Relaxed structures from a DFT study of the reaction Si-H* + InEt3 → Si-InEt2* + C2H6 (ligand exchange on a hydrogen-ended surface) on Si(100)-(2×1), with one H on each dimer atom

They can include metastable forms, forms that only their symmetry keeps from distorting, and reference structures, such as a clean host or a free molecule. Many lattices were held, and may come from another functional. Learned potentials proposed many of the starting structures, and made any amorphous part.

A slab (4 C, 33 H, 1 In and 56 Si atoms), relaxed in r2SCAN+rVV10 with the first 32 atoms held:
94
Lattice="10.8715 0 0 0 10.8715 0 0 0 27.5" pbc="T T F"
H 0.806 0.806 6.006
H 6.239 0.804 6
H 1.912 1.912 6.006
H 7.35 1.914 6
H 3.524 3.524 6.006
H 8.957 3.522 6
H 4.63 4.63 6.006
H 10.068 4.632 6
H 0.804 6.239 6
H 6.242 6.242 6.006
H 7.348 7.348 6.006
H 1.914 7.35 6
H 3.522 8.957 6
H 8.959 8.959 6.006
H 4.632 10.068 6
H 10.066 10.066 6.006
Si 0 0 6.928
Si 5.436 0 6.928
Si 2.718 2.718 6.928
Si 8.154 2.718 6.928
Si 0 5.436 6.928
Si 5.436 5.436 6.928
Si 2.718 8.154 6.928
Si 8.154 8.154 6.928
Si 4.077 1.359 8.287
Si 9.513 1.359 8.287
Si 1.359 4.077 8.287
Si 6.795 4.077 8.287
Si 4.077 6.795 8.287
Si 9.513 6.795 8.287
Si 1.359 9.513 8.287
Si 6.795 9.513 8.287
Si 8.13 0.024 9.643
Si 5.459 2.695 9.642
Si 10.851 2.74 9.644
Si 8.179 5.409 9.64
Si 2.694 5.46 9.643
Si 0.023 8.132 9.641
Si 5.412 8.178 9.642
Si 2.742 10.848 9.642
Si 1.361 1.358 10.917
Si 4.075 4.075 10.914
Si 6.796 6.791 10.907
Si 9.513 9.513 10.914
Si 6.793 1.36 11.082
Si 9.514 4.076 11.083
Si 1.358 6.798 11.082
Si 4.075 9.513 11.084
Si 10.87 0.001 12.229
Si 2.719 2.717 12.233
Si 5.434 5.439 12.222
Si 8.151 8.15 12.218
Si 8.156 2.713 12.482
Si 10.87 5.441 12.483
Si 2.712 8.159 12.487
Si 5.437 10.87 12.484
Si 9.579 1.265 13.722
Si 4 1.434 13.729
Si 1.433 4.003 13.72
Si 6.72 4.158 13.709
Si 4.153 6.72 13.718
Si 9.434 6.882 13.719
Si 6.889 9.441 13.707
Si 1.272 9.596 13.729
Si 2.201 0.515 14.946
Si 0.494 2.215 14.933
Si 4.932 3.234 14.929
Si 3.225 4.932 14.937
Si 7.645 5.947 14.929
Si 5.947 7.654 14.922
Si 10.341 8.683 14.945
Si 8.625 10.383 14.991
H 2.57 0.141 16.344
H 0.114 2.601 16.327
H 5.327 2.874 16.325
H 2.854 5.307 16.335
H 8.016 5.565 16.326
H 5.576 8.021 16.323
H 10.739 8.275 16.326
H 5.121 0.297 16.684
In 7.754 0.281 17.323
C 5.603 0.103 17.649
H 0.112 0.275 17.587
H 5.434 9.911 17.857
H 9.406 2.035 18.542
C 10.586 0.213 18.605
H 5.16 2.039 18.56
C 9.265 0.966 18.741
C 5.012 0.973 18.753
H 10.477 10.02 18.838
H 3.932 0.814 18.856
H 0.484 0.614 19.275
H 5.465 0.756 19.726
H 8.859 0.888 19.754

A slab (4 C, 33 H, 1 In and 56 Si atoms), relaxed in r2SCAN+rVV10 with the first 32 atoms held:
94
Lattice="10.8715 0 0 0 10.8715 0 0 0 27.5" pbc="T T F"
H 0.806 0.806 6.006
H 6.239 0.804 6
H 1.912 1.912 6.006
H 7.35 1.914 6
H 3.524 3.524 6.006
H 8.957 3.522 6
H 4.63 4.63 6.006
H 10.068 4.632 6
H 0.804 6.239 6
H 6.242 6.242 6.006
H 7.348 7.348 6.006
H 1.914 7.35 6
H 3.522 8.957 6
H 8.959 8.959 6.006
H 4.632 10.068 6
H 10.066 10.066 6.006
Si 0 0 6.928
Si 5.436 0 6.928
Si 2.718 2.718 6.928
Si 8.154 2.718 6.928
Si 0 5.436 6.928
Si 5.436 5.436 6.928
Si 2.718 8.154 6.928
Si 8.154 8.154 6.928
Si 4.077 1.359 8.287
Si 9.513 1.359 8.287
Si 1.359 4.077 8.287
Si 6.795 4.077 8.287
Si 4.077 6.795 8.287
Si 9.513 6.795 8.287
Si 1.359 9.513 8.287
Si 6.795 9.513 8.287
Si 8.129 0.025 9.642
Si 5.458 2.697 9.643
Si 10.851 2.739 9.643
Si 8.18 5.405 9.639
Si 2.695 5.459 9.643
Si 0.025 8.132 9.641
Si 5.412 8.179 9.64
Si 2.74 10.85 9.644
Si 1.357 1.358 10.921
Si 4.074 4.077 10.919
Si 6.794 6.789 10.9
Si 9.515 9.516 10.91
Si 6.793 1.362 11.082
Si 9.514 4.07 11.083
Si 1.361 6.796 11.081
Si 4.078 9.516 11.082
Si 10.86 0.006 12.237
Si 2.719 2.715 12.237
Si 5.434 5.445 12.226
Si 8.157 8.142 12.203
Si 5.439 0.001 12.485
Si 8.153 2.714 12.488
Si 0.002 5.433 12.476
Si 2.715 8.163 12.481
Si 9.574 1.272 13.743
Si 4.002 1.435 13.736
Si 1.433 4.002 13.723
Si 6.717 4.162 13.712
Si 4.152 6.73 13.723
Si 9.439 6.874 13.702
Si 6.908 9.442 13.686
Si 1.275 9.595 13.719
Si 2.199 0.51 14.944
Si 0.497 2.215 14.942
Si 4.927 3.245 14.932
Si 3.222 4.94 14.936
Si 7.654 5.948 14.925
Si 5.965 7.662 14.909
Si 10.348 8.67 14.921
Si 8.642 10.37 14.998
H 2.555 0.128 16.343
H 0.124 2.587 16.341
H 5.314 2.908 16.332
H 2.849 5.315 16.333
H 8.026 5.578 16.324
H 5.627 8.059 16.319
H 10.745 8.25 16.3
H 5.103 0.577 16.691
In 7.503 10.31 17.338
C 5.478 0.187 17.641
H 4.872 10.177 17.881
H 10.626 9.907 18.172
H 5.989 2.112 18.548
H 8.744 8.231 18.544
C 5.373 1.23 18.751
H 4.344 1.587 18.874
C 8.658 9.272 18.876
C 10.04 9.882 19.097
H 9.979 0.038 19.467
H 5.694 0.828 19.717
H 8.074 9.264 19.801
H 10.621 9.311 19.83
